[DFT-r2SCAN] MgIn2HfO6 in R-3, -0.5% uniaxial strain along [1-100]: volume per atom = 12.3 Å³ per atom
[PET-OMat-S (machine-learned potential)] HgZnSSe in P6₃mc, hexagonal: volume per atom = 25.2 Å³ per atom
[rVV10] C₆N₆O₃ in P2₁, monoclinic, at p = 6 GPa: m_e* = 1.89 m_e
[DFT-r2SCAN] hafnium niobium molybdenum carbide (HfNb₂MoC₄) in C2/m, monoclinic, [001] axis strained uniaxially by +0.75%: cell parameter a = 10.48 angstrom, cell length b = 3.161 angstrom, lattice parameter c = 5.554 angstrom, D_calc = 9.320 g/cm³, mean NN distance = 2.214 angstrom, shortest bond length from Nb to its first coordination sphere = 2.197 angstrom
[TM] FeB-type TiSi, under +2.25% shear between [001] and [010]: DOS near E_F (about ±0.2 eV) = 0.296 states/eV per atom
[BEEF-vdW] La2AsSe in Pmmn: calculated band gap = 0.00 eV
[DFT-PBEsol] intermetallic Ti₂AuAg in I4/mmm, tetragonal: DOS near E_F (about ±0.2 eV) = 1.245 states/eV per atom, average Fermi velocity = 3.855 10⁵ m/s, ΔE relative to Pmma = 92.42 meV/atom
[EAM (force field)] intermetallic WCu₃Ni₄ in I4/mmm, tetragonal: c44 = 122.0 GPa, ν_H = 0.344, longitudinal sound speed in the polycrystalline material = 4.485 km/s, polycrystalline shear wave velocity = 2.188 km/s, θ_D from elastic constants = 322.7 K